LaIrGe3 in I4mm, no. 107, (1 0 0) facet, 8.9 Å film; PBE; avg. NN distance r_NN: 2.600 Å; film thickness measured between the outermost atomic centers: 7.048 Å; separation of the closest pair of atoms: 2.400 Å
TiGeO4 in P-421m, no. 113, (0 0 1) facet, 11.8 Å film; PBEsol; avg. NN distance r_NN: 1.851 Å; film thickness measured between the outermost atomic centers: 10.33 Å; separation of the closest pair of atoms: 1.817 Å
body-centered cubic Au, (1 1 1) facet, 13.1 Å film; PBEsol; avg. NN distance r_NN: 2.736 Å; film thickness measured between the outermost atomic centers: 11.71 Å; separation of the closest pair of atoms: 2.680 Å
HfZrCO in R3m, no. 160, (11-20) facet, 8.1 Å film; PBEsol; avg. NN distance r_NN: 2.177 Å; film thickness measured between the outermost atomic centers: 6.465 Å; separation of the closest pair of atoms: 2.129 Å
NiCuAl in Imm2, (100) surface, 4.1 Å film; PBE; avg. NN distance r_NN: 2.485 Å; film thickness measured between the outermost atomic centers: 2.775 Å; separation of the closest pair of atoms: 2.447 Å
C3Si in R3m, no. 160, (11-20) facet, 8.5 Å film; PBE; avg. NN distance r_NN: 1.590 Å; film thickness measured between the outermost atomic centers: 7.356 Å; separation of the closest pair of atoms: 1.434 Å
anti-NiAs-type RhB, (10-10) facet, 8.7 Å film; PBEsol; avg. NN distance r_NN: 2.084 Å; film thickness measured between the outermost atomic centers: 7.578 Å; separation of the closest pair of atoms: 1.965 Å
Al5GaN6 in P31m, no. 157, (10-10) facet, 14.1 Å film; PBEsol; avg. NN distance r_NN: 1.865 Å; film thickness measured between the outermost atomic centers: 12.61 Å; separation of the closest pair of atoms: 1.789 Å